Computed values

With DFT-r2SCAN, we obtain for Ba5Ga2Sn5 in C2/m a Sn 5s PDOS per atom integrated over occupied states of 1.6, an E_F-referenced center of mass of the occupied Sn 5s partial DOS of -6.78 eV, a Sn 5p PDOS per atom integrated over occupied states of 3.4 and an E_F-referenced center of mass of the occupied Sn 5p partial DOS of -1.51 eV.